Task: estimate the r2SCAN meta-GGA result for Mg₃Pd₃P₄ (P-43m, cubic) (in the Mg₃Cu₃P₄ lattice).
Answer: average nearest-neighbor distance 2.405 Å and average of the 4 shortest interatomic distances from the Pd site 2.331 Å

Task: estimate the MS2 result for Ga₂Se₂Te (I4₁md, tetragonal).
Answer: conduction-band effective mass 0.40 m0

Q: What does DFT-LDA give for Cs₂NaSbO₄ (I-4, tetragonal) (remark: doubtful: it includes the strain energy of another functional's geometry)?
A: The formation energy per atom is -1.80 eV atom⁻¹.

Q: What does DFT (PBEsol) give for Cu₂MnGa (Fm-3m, cubic)?
A: The cell volume per atom is 12.6 Å3/atom.

Q: What does LAK give for CsRb2Ag3As2 (R-3m) (-3% biaxial strain in the (0001) plane)?
A: The direction-averaged hole mass m_h (harmonic mean) is 0.656 m0.

Q: What does r²SCAN+D3(BJ) give for W₄Se₅Te₃ (Cm, monoclinic)?
A: The cell volume per atom is 22.5 Å3/atom.

Q: What does BEEF-vdW give for Ti₂SSeTe₂ (R3m, rhombohedral)?
A: The formation energy per atom is -0.86 eV atom⁻¹.

Task: estimate the DFT-LDA result for GaSc3N3As (P3m1).
Answer: cell volume per atom 15.4 Å3/atom